Calculated properties

Task: estimate the DFT (LDA) result for the Hf-Ti-W compound Hf3Ti2W in Cmmm (remark: doubtful: the cell and its end members may not have kept one structure).
Answer: energy of mixing from Ti5W and Hf5W in the Cmmm structure 35.14 meV/atom